Calculations on the reaction O-H* + MgCp2 → O-Mg(C5H5)* + CpH (first ligand exchange) on hydroxylated m-HfO2(-111) surface bearing 2.3 terminal and 2.3 bridging OH plus 2.3 H2O per nm² (lateral cell area of 1.31 nm²) with r2SCAN+rVV10 yield a d(H–C) at the TS (bond formed) of 1.44 Å, a d(Mg–O) at the TS (bond formed) of 1.96 Å, a R(O-H) in the transition-state geometry, bond broken of 1.22 Å, a TS bond length r(Mg–C), shortest of 5 bonds broken in the reaction of 2.38 Å, a TS bond length r(Mg–C), longest of 5 bonds broken in the reaction of 3.32 Å and a lower bound on the magnitude of the imaginary frequency at the transition state of 944 cm^-1.

With r2SCAN+rVV10, we obtain for the reaction O-H* + O-Mn(EtCp)* → (O)2Mn* + EtCpH (later ligand exchange; following O-H* + Mn(EtCp)2 → O-Mn(EtCp)* + EtCpH; the grafted Mn is bonded to one O and one OH of the surface) on amorphous SiO2 surface with an OH density of 4.1 nm⁻² (lateral cell area of 1.45 nm²) (remark: one patch of a glass that a learned potential made; the reference surface isn't in its lowest form) a d(H–C) at the TS (bond formed) of 1.36 Å, a R(O-H) in the transition-state geometry, bond broken of 1.28 Å, a TS bond length r(Mn–C), shortest of 5 bonds broken in the reaction of 2.25 Å, a TS bond length r(Mn–C), longest of 5 bonds broken in the reaction of 3.01 Å and a lower bound on the magnitude of the imaginary frequency at the transition state of 1056 cm^-1.

Calculations on the reaction O-H* + Zr(MeCp)2Me(OMe) → O-Zr(MeCp)2(OMe)* + CH4 (first ligand exchange) on hydroxylated α-Al2O3(0001), with 15.3 bridging OH per nm² (1.37 nm² cell) with r2SCAN+rVV10 (remark: crowded by its periodic images) yield a TS bond length of the new H-C bond of 1.56 Å, a TS bond length of the new Zr-O bond of 2.46 Å, a saddle-point distance R(O···H) of the bond broken in the reaction of 1.10 Å, a saddle-point distance R(Zr···C) of the bond broken in the reaction of 2.49 Å and a transition-state ν_imag (lower bound) of 290 cm^-1.

Calculations on the reaction O-H* + O-La(iPrCp)2* → (O)2La(iPrCp)* + iPrCpH (later ligand exchange; following O-H* + La(iPrCp)3 → O-La(iPrCp)2* + iPrCpH; the grafted La is bonded to one O and two OH of the surface) on hydroxylated h-La2O3(0001) with 10.0 OH/nm² (lateral cell area of 1.20 nm²) with r2SCAN+rVV10 yield a d(H–C) at the TS (bond formed) of 1.23 Å, a R(O-H) in the transition-state geometry, bond broken of 1.50 Å, a TS bond length r(La–C), shortest of 5 bonds broken in the reaction of 3.16 Å, a TS bond length r(La–C), longest of 5 bonds broken in the reaction of 3.59 Å and a lower bound on the magnitude of the imaginary frequency at the transition state of 360 cm^-1.